DFT results

K(110) on SrMoO4(112) (scheelite structure); r2SCAN+rVV10; interlayer distance at the interface: 1.41 Å